First-principles data

At the DFT (PBEsol) level, chromium disilicide (space group P6222, No. 180) (C40 structure, in tension along [10-10], other stresses relaxed) (remark: not checked against measurements) shows an engineering tensile strain at the peak stress of 15 %.

At the DFT (PBEsol) level, indium monoarsenide (space group F-43m, No. 216) (in tension along [210], other stresses relaxed) (remark: not checked against measurements) shows an engineering tensile strain at the peak stress of 20 %.